DFT results

Compound & Symmetry & Functional & Remark & Energy of mixing ΔE_mix (reference states: Ba3Si6N2O12 and Sr3Si6N2O12, both in space group P-3) [meV/atom] \\
\hline
trigonal Ba2N2O12Si6Sr & P3, no. 143 & WC & doubtful: it includes the strain energy of another functional's geometry & 1.200 \\